Calculated properties

With ωB97X-D3(BJ), we obtain for gaseous WSCl2 (name: dichlorosulfidotungsten) (remark: a ground state's spin is unsure) a zero-point energy of 0.107 eV.
With ωB97X-D3(BJ), we obtain for gaseous Co(C2Me2)(CO)(NO)⁻ (doublet, anion of: (2-butyne)(carbonyl)(nitrosyl)cobalt) a zero-point energy of 2.728 eV.
With ωB97X-D3(BJ), we obtain for gaseous LaCp⁺ (doublet, cation of: (cyclopentadienyl)lanthanum) a zero-point energy of 2.266 eV.
With ωB97X-D3(BJ), we obtain for gaseous SiMe2(NH2) (name: amidodimethylsilicon) a zero-point energy of 2.716 eV.
With ωB97X-D3(BJ), we obtain for gaseous AlF2(NH2) (name: amidodifluoroaluminium) a zero-point energy of 0.847 eV, a harmonic frequency of the softest vibrational mode of 204 cm⁻¹ and a maximum harmonic vibrational wavenumber of 3718 cm⁻¹.
Calculations on gaseous As(vinyl)2 (name: divinylarsenic) with ωB97X-D3(BJ) yield a zero-point energy of 2.301 eV.
With ωB97X-D3(BJ), we obtain for gaseous ScF2⁻ (singlet, anion of: scandium difluoride) a zero-point energy of 0.081 eV.
With ωB97X-D3(BJ), we obtain for gaseous TeF (name: tellurium monofluoride) a zero-point energy of 0.040 eV and an ω_harm of 639 cm⁻¹.
With ωB97X-D3(BJ), we obtain for gaseous Hf(NMe2) (name: (dimethylamido)hafnium) a zero-point energy of 2.216 eV.
With ωB97X-D3(BJ), we obtain for gaseous Pd(hfac) (name: (hexafluoroacetylacetonato)palladium) a zero-point energy of 1.839 eV.
Calculations on gaseous YMe2(OH) (name: hydroxodimethylyttrium) with ωB97X-D3(BJ) yield a zero-point energy of 2.138 eV.
With ωB97X-D3(BJ), we obtain for gaseous SOF (name: fluorooxosulfur) a zero-point energy of 0.154 eV.
Calculations on gaseous MoO2MeCl⁺ (doublet, rearranged, cation of: chloro(methyl)dioxomolybdenum) with ωB97X-D3(BJ) yield a zero-point energy of 1.273 eV, a harmonic frequency of the softest vibrational mode of 51 cm⁻¹ and a maximum harmonic vibrational wavenumber of 3204 cm⁻¹.
Calculations on gaseous HfS⁻ (doublet, anion of: hafnium monosulfide) with ωB97X-D3(BJ) yield a zero-point energy of 0.029 eV and an ω_harm of 468 cm⁻¹.
With ωB97X-D3(BJ), we obtain for gaseous ICl3⁻ (doublet, anion of: iodine trichloride) a zero-point energy of 0.065 eV.
With ωB97X-D3(BJ), we obtain for gaseous NHMe (name: methylaminyl radical) a zero-point energy of 1.341 eV, a harmonic frequency of the softest vibrational mode of 264 cm⁻¹ and a maximum harmonic vibrational wavenumber of 3432 cm⁻¹.